SCAN+rVV10 predicts that zirconium trisulphide in P2₁/m, monoclinic (+2.25% shear strain between [001] and [010]) has an average electron effective mass of 0.77 m0.